Calculated properties

Formula	Case	Theory	Remark	Ground-state IAO charge of O [e]
amorphous ZrO2 on amorphous Al2O3	O atom (bonded to 3 Zr at 2.12 to 2.26 Å; 4.5 Å from the defect's centre; 3.6 Å into the amorphous ZrO2 from the other interface) at an O vacancy (charge +2; 4.1 Å into the amorphous ZrO2 from the interface) in a stack	HSE06 hybrid DFT	one small model of the interface; includes a wider rearrangement of the stack	-0.83
a-Hf0.5Zr0.5O2/a-SiO2 stack	O atom (bonded to 3 Zr at 2.02 to 2.20 Å; 2.1 Å from the defect's centre; 5.1 Å into the amorphous Hf0.5Zr0.5O2 from the interface) at an O vacancy (charge +2; 5.6 Å into the amorphous Hf0.5Zr0.5O2 from the interface) in a stack	HSE06 hybrid DFT	one small model of the interface; includes a wider rearrangement of the stack	-0.80
amorphous SiO2 on amorphous InGaZnO4	O atom (bonded to 1 H at 0.97 Å, 1 Zn at 2.11 Å and 2 In at 2.20 to 2.42 Å; bonded to the added H; 2.0 Å into the amorphous InGaZnO4 from the interface) at an O vacancy with added H and F (charge +2; 2.9 Å into the amorphous InGaZnO4 from the interface) in a stack	HSE06 hybrid DFT	one small model of the interface; includes a wider rearrangement of the stack	-0.88
SiO2 film on a relaxed Si0.5Ge0.5(001) substrate	O atom (bonded to 2 Si at 1.61 to 1.65 Å with an angle of 134°; 3.4 Å from the defect's centre; 1.3 Å into the amorphous SiO2 from the interface) at a Ge dangling bond (backed by two Si and one Ge) (charge -1; 0.7 Å into the Si0.5Ge0.5 from the interface) in a stack	HSE06 hybrid DFT	one small model of the interface; the alloy is an ordered stand-in	-0.92
a-Al2O3/a-InGaZnO4 stack	O atom (bonded to 1 S at 1.62 Å and 2 Al at 1.81 to 1.95 Å; bonded to the added S; 3.8 Å into the amorphous Al2O3 from the interface) at an O vacancy with added S (charge +4; 5.3 Å into the amorphous Al2O3 from the interface) in a stack	HSE06 hybrid DFT	one small model of the interface; includes a wider rearrangement of the stack; atoms move off their sites	-0.73
a-Al2O3/a-In3GaZn2O8 stack	O atom (bonded to 1 H at 1.00 Å, 1 Zn at 2.00 Å and 2 In at 2.12 to 2.49 Å; bonded to the added H; 6.6 Å into the amorphous In3GaZn2O8 from the other interface) at W on In's site with added H (charge +3; spin moment 1 μB; 7.0 Å into the amorphous In3GaZn2O8 from the interface) in a stack	HSE06 hybrid DFT	one small model of the interface; includes a wider rearrangement of the stack	-0.86